Simulation summary

At the PBEsol level, the band of the Si-O stretch of OH bonded to Si (the 3rd highest in wavenumber of 3 such; 2 modes per cell) at the reacting site after the step O-SiHCl2* + H2O → O-SiHCl(OH)* + HCl (earlier: SiHCl3 binds at O-H and loses Cl as HCl) on amorphous SiO₂ slab bearing 4.1 OH per square nanometer of surface (lateral cell size 1.5 nm²) (remark: one small patch, and a learned potential made the glass; the product may have lower forms) shows an avg. bond length (stretching bonds) of 1.633 Å.
According to r2SCAN+rVV10, a free-standing HfO₂ slab (parent phase: tetragonal P42/nmc, orientation: (001), cation layers: 6) (indexing cell: 3.6 × 3.6 × 5.2 Å, surface substitution: O → 2 Cl, count on each face: 1 per 25 Å² cell) (remark: not checked against measurements; it may have no barrier to the lower form; only metastable) has a γ_surf (mean of both faces, relative to the crystal and free HCl and H2O at 0 K) of 1.5 J/m², an energy above the monoclinic bulk (space group P21/c), with HCl and H₂O referenced to the free molecules at 0 K of 536.4 meV per cation, a ΔE above the lowest-energy configuration found for the same film of 235 meV per cation and an abs. face-to-face vacuum-level offset of 0.00 eV.